{"formula": "AlInO3", "sg": "R3c", "case": "(11-20)-oriented surface, thickness t = 10.3 Å", "xc": "rev-vdW-DF2", "EA [eV]": 5.0}
{"formula": "ordered YSc0.5Al0.5N2", "sg": "R-3m", "case": "(11-20)-oriented surface, thickness t = 8.2 Å", "xc": "PBE", "EA [eV]": 2.5}
{"formula": "ordered InSe0.5S0.5", "sg": "P-3m1", "case": "2D sheet, 3-layer", "xc": "r2SCAN+D3(BJ)", "remark": "doubtful", "EA [eV]": 4.6}
{"formula": "β-GaAlO3", "sg": "C2/m", "case": "(100) surface, 17.9 Å film", "xc": "PBE", "EA [eV]": 4.0}
{"formula": "KNO3 phase IV", "sg": "Pnma", "case": "(010) surface, 5.3 Å film", "xc": "HSE06", "EA [eV]": 1.9}
{"formula": "ilmenite-type MgSiO3", "case": "(11-20)-oriented surface, thickness t = 4.7 Å", "xc": "PBEsol", "EA [eV]": 2.8}
{"formula": "ordered In0.8Al0.2P0.6Sb0.4", "sg": "R3m", "case": "(010)-oriented surface, thickness t = 8.6 Å", "xc": "PBEsol", "EA [eV]": 4.0}
{"formula": "CdCl2", "sg": "R-3m", "case": "sheet, 5 layers", "xc": "HSE06@PBE", "EA [eV]": 3.9}
{"formula": "SnSi2Ge3", "sg": "I-4m2", "case": "(100) surface, 4.1 Å film, hydrogen-capped", "xc": "LDA", "EA [eV]": 3.1}
{"formula": "Mg4H2O5", "sg": "P-3m1", "case": "2D sheet, 2-layer", "xc": "PBE+D3(BJ)", "EA [eV]": 1.0}
{"formula": "Mg3ZnO4", "sg": "R-3m", "case": "(11-20) surface, 4.5 Å film", "xc": "PBE", "EA [eV]": 3.7}
{"formula": "MoPBr", "case": "2D sheet", "xc": "LDA", "remark": "doubtful", "EA [eV]": 3.5}
{"formula": "3R-WS2", "sg": "R3m", "case": "sheet, 3 layers", "xc": "r2SCAN+rVV10", "remark": "doubtful", "EA [eV]": 3.9}
{"formula": "chalcostibite CuSbS2", "case": "(100)-oriented surface, thickness t = 9.0 Å", "xc": "r2SCAN+rVV10", "EA [eV]": 4.8, "measured": "CuSbS2 (Pnma): electron affinity = 3.43 eV (XPS)"}
{"formula": "ordered SnMg0.5Cd0.5O2", "case": "2D sheet", "xc": "r2SCAN", "remark": "doubtful", "EA [eV]": 3.6}
{"formula": "TiGe2O6", "sg": "C2", "case": "(001)-oriented surface, thickness t = 11.6 Å", "xc": "LAK", "EA [eV]": 4.6}
{"formula": "InTe", "sg": "C2/m", "case": "(110) surface, 16.6 Å film", "xc": "PBEsol", "EA [eV]": 5.1}
{"formula": "ordered BiSbS1.5Te1.5", "case": "2D sheet", "xc": "WC", "remark": "doubtful", "EA [eV]": 5.1}
{"formula": "hexagonal WO3", "sg": "P6/mmm", "case": "(11-20) surface, 8.6 Å film", "xc": "PBEsol", "remark": "doubtful: the cells may differ in a second way, such as a distortion that only some of them made, so their differences needn't come from the stated change", "EA [eV]": 6.2, "measured": "WO3 (P21/c): electron affinity = 6.4 eV"}
{"formula": "zincblende AlP", "case": "(110)-oriented surface, thickness t = 5.8 Å", "xc": "HSE06", "EA [eV]": 5.0}
{"formula": "InS", "sg": "P6_3/mmc", "case": "2D sheet, 4-layer", "xc": "HSE06@PBE", "EA [eV]": 4.6}
{"formula": "hexagonal diamond Si", "sg": "P63/mmc", "case": "(10-10) surface, 6.6 Å film, hydrogen-capped", "xc": "PBEsol", "EA [eV]": 3.7}
{"formula": "YNaF4", "sg": "R-3m", "case": "(11-20)-oriented surface, thickness t = 7.9 Å", "xc": "PBEsol", "EA [eV]": 1.6}
{"formula": "rhombohedral CsGeBr3", "case": "(11-20)-oriented surface, thickness t = 16.0 Å", "xc": "PBE", "EA [eV]": 3.5}
{"formula": "CoF3", "sg": "R-3c", "case": "(10-10) surface, 7.4 Å film", "xc": "PBE", "remark": "not the ground state", "EA [eV]": 7.7}
{"formula": "ordered MoS1.5Se0.5", "sg": "C2/m", "case": "2D sheet, 1-layer", "xc": "PBE+D3(BJ)", "remark": "doubtful", "EA [eV]": 4.2}
{"formula": "GaSc2N3", "sg": "P-3m1", "case": "(10-10)-oriented surface, thickness t = 10.9 Å", "xc": "LDA", "EA [eV]": 3.7}
{"formula": "wurtzite BP", "case": "(10-10)-oriented surface, thickness t = 5.5 Å", "xc": "HSE06+D3(BJ)", "EA [eV]": 4.2}
{"formula": "B1 PbSe", "case": "(110)-oriented surface, thickness t = 8.6 Å", "xc": "WC", "EA [eV]": 3.5, "measured": "PbSe (Fm-3m): electron affinity = 4.2 eV"}
{"formula": "zincblende AlN", "case": "(110)-oriented surface, thickness t = 10.9 Å", "xc": "WC", "EA [eV]": 3.1, "measured": "AlN (P63mc): electron affinity = 1.9 eV"}
{"formula": "Sn3PbO4", "sg": "Pmm2", "case": "2D sheet, 2-layer", "xc": "LDA", "remark": "doubtful", "EA [eV]": 4.2}
{"formula": "TeO2", "case": "(001) film, about 9 Å thick, with Se for the outermost Te", "xc": "PW91", "EA [eV]": 3.8}